Computed values

GGA-PBEsol predicts that rhenium on the gallium site in zinc-blende gallium arsenide (1 out of 16) (remark: doubtful) has a calculated largest Eg near the Fermi energy of 0.311 eV. Experiment gives undoped GaAs (F-43m) a band gap of 1.43 eV (bulk).

GGA-PBEsol gives the (11-20) surface of Zr2TaC2N [P3m1] (6.5 Å film) a surface energy γ of 3.20 J/m2.

DFT-LDA gives As substituting for S (site 2 of 3) in Ag2CdGeS4 [Pmn21] (1 in 16) (remark: doubtful: it includes the strain energy of another functional's geometry) a substitution energy E_sub of 1.66 eV.

DFT-LDA gives a neutral chlorine-on-selenium antisite in C3Se2Cl4 [P21/m] (cell size N_atoms = 36) a calculated largest Eg near the Fermi energy of 1.413 eV and a calculated ε(lowest unoccupied) − ε(highest occupied) of 0.116 eV.

GGA-PBEsol gives nickel on the palladium site (site 2 of 5) in MnPd11 [Immm] (1 out of 33) (remark: not the ground state) a DOS near EF (about ±0.4 eV) of 1.436 states/eV per atom, a near-EF spin polarization of 3.10 %, a total magnetization of the cell of 17.47 Bohr magnetons and a largest local spin magnetic moment μ_spin of 3.893 Bohr magnetons.

r²SCAN gives the (010) surface of InGaAs2 [Pmc21] (21.6 Å film) a calculated bandgap of 0.66 eV. Measurements on Ga0.5In0.5As (alloy) find a band gap of 0.8 eV (polycrystal, 100 K, direct, n = 5e16 to 2.5e18 cm-3, photoconductivity).

AM05 gives a (001) slab of scandium monogermanide (ScGe) [I41/amd] (thickness t = 10.0 Å) (remark: doubtful: it includes the strain energy of another functional's geometry) a surface energy γ of 1.14 J/m2.

GGA-PBEsol predicts that nickel on the rhodium site in BaRh2P2 [I4/mmm] (1 out of 10) has a substitution energy E_sub of 0.68 eV.

GGA-PBEsol gives a (010) slab of Bi3SbTe6 [P21/m] (thickness t = 8.6 Å) a surface energy γ of 0.28 J/m2.

HSE predicts that a neutral missing magnesium atom (5-fold site) in Mg3MnN3 [Cmcm] (cell size N_atoms = 28) (remark: doubtful) has a calculated largest Eg near the Fermi energy of 0.934 eV.

r2SCAN+SOC predicts that a (001) slab of SrGa2Al [Pnma] (thickness t = 17.2 Å) has a DOS near EF (about ±0.2 eV) of 0.278 states/eV per atom.

r²SCAN predicts that BaTl2MoWO8 [R3m] has a hole effective mass (harmonic mean over directions) of 1.172 m0.

BLYP predicts that scandium digermanide (ScGe2) [P21/m] has a DOS near EF (about ±0.4 eV) of 0.428 states/eV per atom.

EV93 predicts that Cd6Se4TeS [C222] (remark: doubtful) has an average electronic part of the relative permittivity of 6.340 and a long-wavelength index of refraction (isotropic average) of 2.518.

GGA-PBEsol predicts that Ni5SiAs [P4/mmm] has a DOS near EF (about ±0.4 eV) of 0.523 states/eV per atom.

PET-OMat-S (machine-learned potential) predicts that LaPt2Ni3 [P6/mmm] has an atomic volume of 16.4 Å³/atom.

GGA-PBEsol predicts that zirconium on the yttrium site (3-fold site) in Y2PTe [R3m] (1 out of 14) has a DOS near EF (about ±0.4 eV) of 0.412 states/eV per atom.

r²SCAN predicts that lead on the hafnium site in HfSe [I41md] (1 out of 18) has a lattice constant a of 3.591 Å, a c of 12.30 Å, a ⟨d⟩ from the doped site to its 6 NNs of 2.897 Å and a per-atom volume change ΔV/V0 of 2.433 %.

WC gives a (001) slab of RhPt8Al2 [C2/m] (thickness t = 17.7 Å) (remark: doubtful: it includes the strain energy of another functional's geometry) a surface energy γ of 2.19 J/m2.

HSE predicts that the (001) surface of Sn2Si5 [C2/m] (9.2 Å film, hydrogen-capped) has a calculated bandgap of 1.16 eV.

r²SCAN predicts that magnesium on the iron site in Fr2NaFeCl6 [Fm-3m] (1 out of 4) has a substitution energy E_sub of -1.25 eV.

r2SCAN+rVV10 gives manganese on the titanium site in Hf2Nb2TiC5 [R3m] (1 out of 4) a DOS near EF (about ±0.4 eV) of 0.275 states/eV per atom, a near-EF spin polarization of -0.31 %, a total magnetization of the cell of 2.272 Bohr magnetons and a largest local spin magnetic moment μ_spin of 2.677 Bohr magnetons.

GGA-PBEsol predicts that neutral fluorine in an interstitial position in Li6AsSb [P-6m2] (24-atom cell, chemical potentials of the pure elements) has a formation enthalpy of -4.09 eV.

HSE predicts that Sr2RhPtN [P4/mmm] has a DOS near EF (about ±0.4 eV) of 0.224 states/eV per atom.